First-principles data

Within r2SCAN meta-GGA, CaDyCuSe3 in Cmcm (remark: 4f levels left out) is found to have an E above hull of 0.0 meV/atom and a density ρ of 6.00 g/cc.